Simulation summary

Calculations on a neutral Cu vacancy (site 1 of 4) in Cu9Al2Ge in P4/mmm (48-atom cell) with r2SCAN yield a mean outward shift of the defect site's first shell of neighbours of -0.029 Å and a largest shift of a host atom of 0.040 Å.
With r2SCAN, we obtain for a neutral platinum vacancy (8-fold site) in rhombohedral Ga1 Pt3 Sc4 in No. 166 (cell size N_atoms = 32) a mean outward shift of the defect site's first shell of neighbours of -0.025 Å and a largest shift of a host atom of 0.104 Å.